InAl2As3 [No. 156], +0.8% [0001] uniaxial strain by GW (G₀W₀@PBE) -> calculated electronic band gap 1.26 eV
w-BN [No. 186], (0001) plane strained biaxially by -0.75% by GW (G₀W₀@PBEsol) -> calculated electronic band gap 6.68 eV [expt.: unstrained BN (phase not stated): band gap = 6.0 eV]